{"compound": "CaPd2In", "space_group": "Fm-3m", "method": "r2SCAN", "planar-surface αs [%]": 29, "Q_LSP (−ε′/ε″) at 633 nm": 1.15, "R at 633 nm [%]": 67, "T_vis (daylight, 10 nm thick film) [%]": 51, "633 nm reflectivity contrast between light polarizations [points]": 0}
{"compound": "Mg3PdZn3Al2", "space_group": "P-62m", "method": "r2SCAN", "planar-surface αs [%]": 23, "Q_LSP (−ε′/ε″) at 532 nm": 0.94, "R at 532 nm [%]": 74, "T_vis (daylight, 10 nm thick film) [%]": 15}
{"compound": "GaSb", "space_group": "I-4m2", "method": "r2SCAN+rVV10", "planar-surface αs [%]": 26, "Q_LSP (−ε′/ε″) at 1064 nm": 0.79, "R at 1064 nm [%]": 71, "T_vis (daylight, 10 nm thick film) [%]": 9, "1064 nm reflectivity contrast between light polarizations [points]": 6, "second-largest principal plasma energy ħω_p as a fraction of the largest": 0.95}
{"compound": "Li2PtSn", "space_group": "F-43m", "method": "r2SCAN", "planar-surface αs [%]": 22, "Q_LSP (−ε′/ε″) at 633 nm": 4.20, "R at 633 nm [%]": 88, "T_vis (daylight, 10 nm thick film) [%]": 67, "633 nm reflectivity contrast between light polarizations [points]": 0, "second-largest principal plasma energy ħω_p as a fraction of the largest": 1}